{"compound": "InLa3I3", "space_group": "Pm-3m", "method": "r2SCAN+rVV10", "surface energy of the most stable facet and termination [J/m2]": 0.30, "WF of the most easily formed facet in its most stable termination [eV]": 2.71}
{"compound": "Ru2TbSi2", "space_group": "I4/mmm", "method": "DFT (r2SCAN)", "surface energy of the most stable facet and termination [J/m2]": 1.19, "WF of the most easily formed facet in its most stable termination [eV]": 2.46}
{"compound": "antiperovskite InSc3N", "space_group": "Pm-3m", "method": "r2SCAN+rVV10", "surface energy of the most stable facet and termination [J/m2]": 1.26, "WF of the most easily formed facet in its most stable termination [eV]": 3.64}
{"compound": "Ir12Lu11Sr", "space_group": "P4/mmm", "method": "DFT (r2SCAN)", "surface energy of the most stable facet and termination [J/m2]": 0.44, "WF of the most easily formed facet in its most stable termination [eV]": 3.29}
{"compound": "La3C2O2", "space_group": "I4/mmm", "method": "r2SCAN+rVV10", "surface energy of the most stable facet and termination [J/m2]": 0.79, "WF of the most easily formed facet in its most stable termination [eV]": 2.21}
{"compound": "Au2Zr6O", "space_group": "I4/mmm", "method": "DFT (r2SCAN)", "surface energy of the most stable facet and termination [J/m2]": 1.49, "WF of the most easily formed facet in its most stable termination [eV]": 2.90}
{"compound": "RhTiY", "space_group": "P4/nmm", "method": "DFT (r2SCAN)", "surface energy of the most stable facet and termination [J/m2]": 0.94, "WF of the most easily formed facet in its most stable termination [eV]": 2.90}